monoclinic AlGaO3 by AM05 => energy of mixing from Ga2O3 and Al2O3 in the C2/m structure 31.73 meV/atom
ordered Al1.5Ga0.5O3 (#8) by DFT-PBE (remark: doubtful: it includes the strain energy of another functional's geometry) => energy of mixing from Ga2O3 and Al2O3 in the C2/m structure 2.069 meV/atom
ordered Al0.5Ga1.5O3 (#8) by DFT-r2SCAN (remark: doubtful: it includes the strain energy of another functional's geometry) => energy of mixing from Ga2O3 and Al2O3 in the C2/m structure 10.20 meV/atom